Computed values

formula & symmetry & functional & result \\
\hline
gold titanium fluoride (AuTiF$_{6}$) & C2/m, no. 12 & r2SCAN+U+rVV10 & mean Bader charge on gold atoms 1.32 e; mean Bader charge on titanium atoms 2.58 e; mean Bader charge on fluorine atoms -0.65 e \\
potassium sodium beryllium iodide (KNaBeI$_{4}$) & P2$_{1}$/m, no. 11 & r2SCAN+rVV10 & mean Bader charge on potassium atoms 0.85 e; mean Bader charge on sodium atoms 0.88 e; mean Bader charge on beryllium atoms 1.62 e; mean Bader charge on iodine atoms -0.84 e \\
Hf$_{3}$CuAu$_{2}$Al$_{3}$ intermetallic & P$\bar{6}$2m, no. 189 & r2SCAN meta-GGA & mean Bader charge on hafnium atoms 1.68 e; mean Bader charge on copper atoms -2.58 e; mean Bader charge on gold atoms -3.01 e; mean Bader charge on aluminum atoms 1.19 e \\
La$_{8}$CoRh$_{5}$ intermetallic & I$\bar{4}$, no. 82 & r2SCAN meta-GGA & mean Bader charge on lanthanum atoms 1.20 e; mean Bader charge on cobalt atoms -1.44 e; mean Bader charge on rhodium atoms -1.62 e \\
V6MnAl & Pm-3 & r2SCAN meta-GGA & mean Bader charge on vanadium atoms 0.24 e; mean Bader charge on manganese atoms -1.04 e; mean Bader charge on aluminum atoms -0.42 e \\
KGeIO$_{6}$ & P312, no. 149 & r2SCAN meta-GGA & mean Bader charge on potassium atoms 0.90 e; mean Bader charge on germanium atoms 2.53 e; mean Bader charge on iodine atoms 3.60 e; mean Bader charge on oxygen atoms -1.17 e \\
V$_{4}$O$_{3}$F$_{9}$ & P1, no. 1 & r2SCAN+U & mean Bader charge on vanadium atoms 2.28 e; mean Bader charge on oxygen atoms -0.90 e; mean Bader charge on fluorine atoms -0.71 e \\
Ni3Mn2V(PO4)6 & R3 & r2SCAN+U & mean Bader charge on nickel atoms 1.53 e; mean Bader charge on manganese atoms 1.81 e; mean Bader charge on vanadium atoms 2.45 e; mean Bader charge on phosphorus atoms 3.89 e; mean Bader charge on oxygen atoms -1.42 e \\
La$_{2}$CdO$_{2}$S$_{2}$ & P4$_{2}$/nmc, no. 137 & r2SCAN meta-GGA & mean Bader charge on lanthanum atoms 2.07 e; mean Bader charge on cadmium atoms 0.86 e; mean Bader charge on oxygen atoms -1.33 e; mean Bader charge on sulfur atoms -1.16 e \\
CoRhCuGe & F-43m & r2SCAN meta-GGA & mean Bader charge on cobalt atoms 0.19 e; mean Bader charge on rhodium atoms -0.59 e; mean Bader charge on copper atoms 0.16 e; mean Bader charge on germanium atoms 0.24 e \\
niobium indium antimonide (Nb$_{12}$In$_{3}$Sb) & Pmmm, no. 47 & r2SCAN meta-GGA & mean Bader charge on niobium atoms 0.29 e; mean Bader charge on indium atoms -0.79 e; mean Bader charge on antimony atoms -1.16 e \\
indium telluride (InTe) & Pm$\bar{3}$m, no. 221 & r2SCAN+rVV10 & mean Bader charge on indium atoms 0.65 e; mean Bader charge on tellurium atoms -0.65 e \\